Formula, Case, Functional, Remark, Result
InGaZnO4 quenched into the amorphous state at 270 K ps⁻¹, "Ga atom (bonded to 5 O; 3.88 Å from the defect) at an O vacancy holding two H (charge 0; as two H on metals; the missing O was bonded to 3 Zn; nearest metals Zn at 1.6 Å, Zn at 2.1 Å, Zn at 2.3 Å, Zn at 3.1 Å and In at 3.7 Å)", DFT-r2SCAN, such values missed their lab check; a learned potential made the glass, ⁷¹Ga NMR quadrupolar coupling parameter C_Q 9.6 MHz; quadrupolar asymmetry parameter η_Q 0.61
Ga2O3 (amorphous), "Ga atom (bonded to 4 O; 3.99 Å from the defect) at interstitial H (charge +1; as a hydroxyl; nearest metals Ga at 2.3 Å, Ga at 2.3 Å, Ga at 2.8 Å, Ga at 2.8 Å and Ga at 3.2 Å)", LAK on r2SCAN geometries, such values missed their lab check; a learned potential made the glass, ⁷¹Ga NMR quadrupolar coupling parameter C_Q 15.6 MHz